Computed values

Compound & Symmetry & Theory & Heat of formation [eV atom⁻¹] \\
\hline
Hf3 O7 & Immm & r²SCAN+rVV10 & -3.15 \\
As1 Co3 Ge2 Zr3 & P$\bar{6}$2m & r2SCAN & -0.70 \\
Si1 V4 & R$\bar{3}$c & r2SCAN & -0.42 \\
Be2PN3 & Cmc21 & HSE06 & -1.10 \\
Cu3 O6 V1 & P$\bar{1}$ & r²SCAN+rVV10 & -1.38 \\
Al1 O4 V1 & P3$_1$21 & HSE06 & -2.73 \\
Co1 S4 Sc1 V1 & C2/m & r²SCAN+rVV10 & -1.17 \\
Cr2 Rb2 Se4 Zn1 & P4$_2$/nnm & r²SCAN+rVV10 & -0.91 \\
Bi1 O4 Pt1 & P2 & r²SCAN+rVV10 & -0.93 \\
Bi2 N1 P1 & C2 & r²SCAN+rVV10 & -0.10 \\
Al2 Fe1 Mn1 O12 Rh4 & P$\bar{6}$m2 & r²SCAN+U & -1.76 \\
Fe1 N2 Y1 & C2/m & r2SCAN & -1.05 \\